First-principles data

| crystal | system | functional | remark | segregation energy from substitutional solution in bulk molybdenum (negative when the solute is bound) [eV] |
|---|---|---|---|---|
| Cr at the bcc Mo Σ9 (114)[1-10] symmetric tilt GB | replacing Mo at the most open boundary site, coverage of one solute atom per 0.84 nm² | r²SCAN | this method missed its lab check | -0.22 |